First-principles data

gaseous ScCp2(SH)⁺, doublet, cation of: bis(cyclopentadienyl)(sulfanyl)scandium
functional: ωB97X-D3(BJ)
center-to-ligand d_min(Sc–C): 2.400 Å
max. central atom-ligand distance d(Sc-C): 2.453 Å
R_Sc–S: 2.512 Å
Cg–Sc–Cg angle (Cg = Cp ring centroid): 141 deg
smallest angle subtended at Sc by a Cp centroid and S: 99 deg
maximum Cp_cent–Sc–S angle: 120 deg